Crystal & Case & Method & Remark & Result \\
\hline
beta-Si$_3$N$_4$ (0001) (clean surface) & surface Si atom (bonded to 3 N, and to Cl of the adsorbate; 0.3 Å below the adsorbate-free surface's top heavy atom; Si-N 1.61 to 1.77 Å, Si-adsorbate Cl 2.30 Å) beside intact adsorbed AlCl3, coverage 0.67 × 10¹⁴ cm⁻² & HSE06 ΔSCF on r2SCAN+rVV10 geometries & its lab check passed, but had no case like this; the surface is metastable, as it has a lower form; at best metastable, as a reacted form is lower & Si 2p3/2 core-electron binding energy (CEBE) from the adsorbate-free substrate's vacuum level on a scale anchored to one measured line 107.38 eV; ΔE$_B$(Si 2p3/2) relative to the substrate line 0.57 eV \\
clean Si(100)-p(2×2) surface with asymmetric dimers & surface Si atom (bonded to 3 Si, and to I of the adsorbate; 0.4 Å below the adsorbate-free surface's top heavy atom; one of 2 alike) beside reacted SiH2I2 (split into H2ISi (on Si) and I (on Si)), coverage 0.85 × 10¹⁴ cm⁻² & r2SCAN ΔSCF on r2SCAN+rVV10 geometries & its lab check passed, but had no case like this; other products may be lower & Si 2p3/2 core-electron binding energy (CEBE) from the adsorbate-free substrate's vacuum level on a scale anchored to one measured line 104.94 eV; ΔE$_B$(Si 2p3/2) relative to the substrate line 0.70 eV; Si 2p3/2 core-level shift excluding final-state screening, relative to the same line of the substrate 0.61 eV; core-hole screening contribution to the Si 2p3/2 BE shift relative to the substrate signal 0.09 eV \\
pristine NiSi(010) in the Pnma setting with b as the smallest lattice parameter & surface Si atom (bonded to 4 Ni and Si, and to O of the adsorbate; 0.1 Å below the adsorbate-free surface's top heavy atom; one of 2 alike) beside intact adsorbed hexafluoroacetylacetone (enol), coverage 0.89 × 10¹⁴ cm⁻² & r2SCAN ΔSCF on r2SCAN+rVV10 geometries & its lab check passed, but had no case like this; the thin slab distorts; the surface is metastable, as it has a lower form & Si 2p3/2 XPS peak position on a Fermi-referenced binding-energy scale calibrated with one measured line 100.04 eV; ΔE$_B$(Si 2p3/2) relative to the substrate line 0.47 eV; Si 2p3/2 core-level shift excluding final-state screening, relative to the same line of the substrate 0.35 eV; core-hole screening contribution to the Si 2p3/2 BE shift relative to the substrate signal 0.12 eV \\
amorphous SiO$_2$ with a surface OH density of 4.1 nm⁻² & Si atom (in a molecule with no bond to the surface; bonded to N and 3 C) of intact adsorbed SiMe3(NEt2), coverage 0.69 × 10¹⁴ cm⁻² & r2SCAN ΔSCF on r2SCAN+rVV10 geometries & its lab check passed, but had no case like this; one small patch, and a learned potential made the glass; the surface is metastable, as it has a lower form; at best metastable, as a reacted form is lower & Si 2p3/2 core-electron binding energy (CEBE) from the adsorbate-free substrate's vacuum level on a scale anchored to one measured line 106.06 eV; ΔE$_B$(Si 2p3/2) relative to the substrate line -2.80 eV; Si 2p3/2 core-level shift excluding final-state screening, relative to the same line of the substrate -2.38 eV; core-hole screening contribution to the Si 2p3/2 BE shift relative to the substrate signal -0.42 eV \\
bare Ru(0001) & Si atom (in H3NSi3; bonded to H and N, and to 3 Ru of the surface) of reacted trisilylamine (split into H6NSi3 (on Ru) and 3 × H (on Ru)), coverage 0.99 per nm² & RPBE ΔSCF on r2SCAN+rVV10 geometries & its lab check passed, but had no case like this; other products may be lower & Si 2p3/2 XPS peak position on a Fermi-referenced binding-energy scale calibrated with one measured line 100.02 eV \\
clean RuAl(110) & Si atom (bonded to 3 H and N) of intact adsorbed SiH3(NMe2), coverage 1.00 × 10¹⁴ cm⁻² & PBEsol ΔSCF on r2SCAN+rVV10 geometries & its lab check passed, but had no case like this; at best metastable, as a reacted form is lower & Si 2p3/2 XPS peak position on a Fermi-referenced binding-energy scale calibrated with one measured line 101.11 eV \\
bare CoSi2(111), ending in a Si-Co-Si trilayer & surface Si atom (bonded to H, 3 Co and 2 Si, and to Ge of the adsorbate; 0.1 Å below the adsorbate-free surface's top heavy atom) beside reacted GeH4 (split into GeH2 (on Co and Si) and 2 × H (on Si)), coverage 0.91 per nm² & r2SCAN ΔSCF on r2SCAN+rVV10 geometries & its lab check passed, but had no case like this; other products may be lower & Si 2p3/2 XPS peak position on a Fermi-referenced binding-energy scale calibrated with one measured line 99.41 eV; ΔE$_B$(Si 2p3/2) relative to the substrate line 0.02 eV; Si 2p3/2 core-level shift excluding final-state screening, relative to the same line of the substrate -0.02 eV; core-hole screening contribution to the Si 2p3/2 BE shift relative to the substrate signal 0.04 eV \\
clean C54-TiSi$_2$(001) & surface Si atom (bonded to Si and 4 Ti, and to W of the adsorbate; 0.1 Å below the adsorbate-free surface's top heavy atom; one of 2 alike) beside reacted WF6 (split into F4W (on Si and Ti), F (on Si and Ti) and F (on Ti)), coverage 0.64 × 10¹⁴ cm⁻² & r2SCAN ΔSCF on r2SCAN+rVV10 geometries & its lab check passed, but had no case like this; the thin slab distorts; the surface is metastable, as it has a lower form; other products may be lower & Si 2p3/2 XPS peak position on a Fermi-referenced binding-energy scale calibrated with one measured line 98.95 eV; ΔE$_B$(Si 2p3/2) relative to the substrate line -0.03 eV; Si 2p3/2 core-level shift excluding final-state screening, relative to the same line of the substrate -0.02 eV; core-hole screening contribution to the Si 2p3/2 BE shift relative to the substrate signal -0.01 eV \\
Ir(111), with a quarter layer of O in fcc hollows (2×2) & Si atom (bonded to 3 Cl and Si; one of 2 alike) of intact adsorbed Si2Cl6, coverage 0.98 per nm² & r2SCAN ΔSCF on r2SCAN+rVV10 geometries & its lab check passed, but had no case like this; at best metastable, as a reacted form is lower & Si 2p3/2 XPS peak position on a Fermi-referenced binding-energy scale calibrated with one measured line 102.56 eV \\
gaseous bis(bis(trimethylsilyl)amido)germanium (Ge(hmds)2) & Si atom (bonded to N and 3 C; one of 4 alike), free molecule & PBEsol ΔSCF on r2SCAN+rVV10 geometries & - & Si 2p3/2 binding energy (referenced to the vacuum level, calibrated to one measured line) 105.70 eV; ΔBE(Si 2p3/2) vs. gas-phase SiH$_4$ (reference Si bonded to 4 H) -1.40 eV \\
bare monoclinic ZrO2(-111) & Si atom (in C3H9Si; bonded to 3 C, and to O of the surface) of reacted SiHMe3 (split into C3H9Si (on O) and H (on Zr)), coverage 0.75 per nm² & HSE06 ΔSCF on r2SCAN+rVV10 geometries & its lab check passed, but had no case like this; other products may be lower & Si 2p3/2 core-electron binding energy (CEBE) from the adsorbate-free substrate's vacuum level on a scale anchored to one measured line 106.05 eV \\
amorphous InGaZnO4 with 6.9 OH per nm² & Si atom (in Cl3Si; bonded to 3 Cl, and to O of the surface) of reacted SiCl4 (split into Cl3Si (on O) and Cl (on Ga)), coverage 0.86 per nm² & PBEsol ΔSCF on r2SCAN+rVV10 geometries & its lab check passed, but had no case like this; one small patch, and a learned potential made the glass; the surface is metastable, as it has a lower form; other products may be lower & Si 2p3/2 core-electron binding energy (CEBE) from the adsorbate-free substrate's vacuum level on a scale anchored to one measured line 108.05 eV \\